Simulation summary

monoclinic LuNbO4 (C2/m), (001) facet, 13.5 Å slab / GGA-PBEsol / surface energy 1.06 J/m2
monoclinic In2SeS (P2/m), (100) facet, 18.5 Å slab / GGA-PBEsol / surface energy 0.69 J/m2
rhombohedral IrAlF6 (R-3), (10-10) facet, 4.3 Å slab / r2SCAN+rVV10 / surface energy 0.97 J/m2
tetragonal Ba2Rh (P42/mnm), (001) facet, 11.4 Å slab / r²SCAN / surface energy 0.51 J/m2
tetragonal CaSc4Ni5 (P4/mmm), (110) facet, 4.5 Å slab / GGA-PBEsol / surface energy 1.22 J/m2
TiNb4C4 (I4/m), (001) surface, 6.7 Å film / vdW-DF3-opt1 / surface energy 2.05 J/m2
tetragonal Zr2PtGa2 (P4/mbm), (100) facet, 13.0 Å slab / GGA-PBEsol / surface energy 2.07 J/m2
orthorhombic Zr3GeO (Cmcm), (110) facet, 13.4 Å slab / SevenNet-0 (machine-learned potential) / surface energy 1.35 J/m2
WNi3Zn2 (P4/mmm), (110) surface, 11.3 Å film / AM05 (remark: doubtful: it includes the strain energy of another functional's geometry) / surface energy 2.69 J/m2
NaLaTiO4 (P4/nmm), (100) surface, 5.6 Å film / r²SCAN / surface energy 1.06 J/m2
trigonal Ta2Nb2CN (P3m1), (11-20) facet, 9.3 Å slab / GGA-PBEsol / surface energy 3.32 J/m2
orthorhombic La2GaTe (Cmcm), (001) facet, 8.7 Å slab / r2SCAN+SOC (remark: doubtful: it includes the strain energy of another functional's geometry) / surface energy 0.87 J/m2
tetragonal Cs4TlCl5 (I4), (110) facet, 15.1 Å slab / N12 (remark: doubtful: it includes the strain energy of another functional's geometry) / surface energy 0.11 J/m2
TaWMo2C4 (P3m1), (11-20) surface, 7.3 Å film / HSE (remark: doubtful: it includes the strain energy of another functional's geometry) / surface energy 3.60 J/m2
tetragonal TaCo4Ga3 (I4/mmm), (100) facet, 8.2 Å slab / PET-OMat-S (machine-learned potential) / surface energy 1.55 J/m2
BaMnF4 (Cmc21), (010) surface, 15.1 Å film / HSE (remark: not the ground state) / surface energy 0.32 J/m2
tetragonal Pt3Cu2 (P4/m), (110) facet, 4.3 Å slab / GGA-PBEsol / surface energy 2.28 J/m2
inverse Heusler Fe2CoSi (F-43m), (110) surface, 5.9 Å film / r²SCAN / surface energy 2.30 J/m2
tetragonal Zr2PtGe2 (P4/mbm), (100) facet, 13.1 Å slab / HISS (remark: doubtful: it includes the strain energy of another functional's geometry) / surface energy 1.82 J/m2
orthorhombic Ag3TeSe4 (Pmn21), (010) facet, 14.5 Å slab / GGA-PBEsol / surface energy 0.09 J/m2
rhombohedral ZnSe (R3m), (11-20) facet, 8.0 Å slab / PET-OMat-S+D3(BJ) (machine-learned potential) / surface energy 0.50 J/m2; vs experiment: ZnSe (F-43m): surface energy = 0.6 J/m² ((110) face, fracture energy, fracture experiments)
Pd2AgGa (P4/mmm), (110) surface, 4.1 Å film / HSE12s (remark: doubtful: it includes the strain energy of another functional's geometry) / surface energy 1.07 J/m2
LaGa2Al4 (Cmmm), (100) surface, 4.2 Å film / HSE (remark: doubtful: it includes the strain energy of another functional's geometry) / surface energy 0.92 J/m2
tetragonal Ta2AuAl (I4/mmm), (100) facet, 7.8 Å slab / vdW-DF3-opt1 (remark: doubtful: it includes the strain energy of another functional's geometry) / surface energy 2.39 J/m2
CaCu2GaGe (Imm2), (010) surface, 12.2 Å film / HSE03 (remark: doubtful: it includes the strain energy of another functional's geometry) / surface energy 1.10 J/m2
monoclinic WSb2S (C2/m), (010) facet, 7.9 Å slab / r²SCAN / surface energy 0.92 J/m2
monoclinic Al2O3 (C2/c), (010) facet, 11.5 Å slab / GGA-PBEsol / surface energy 1.67 J/m2; vs experiment: Al2O3 (phase not stated): mean surface energy = 0.905 J/m² (polycrystal)
TiCo (Pnma), (100) surface, 5.2 Å film / HISS (remark: doubtful: it includes the strain energy of another functional's geometry) / surface energy 2.59 J/m2
trigonal RbK5P2 (P3m1), (11-20) facet, 5.7 Å slab / r²SCAN / surface energy 0.19 J/m2
orthorhombic Mn3B4 (Immm), (100) facet, 7.3 Å slab / r²SCAN (remark: doubtful) / surface energy 2.91 J/m2
rhombohedral Y2PtTe (R3m), (11-20) facet, 8.3 Å slab / GGA-PBEsol / surface energy 1.09 J/m2
cubic CoPTe (P213), (001) facet, 8.6 Å slab / GGA-PBEsol / surface energy 1.01 J/m2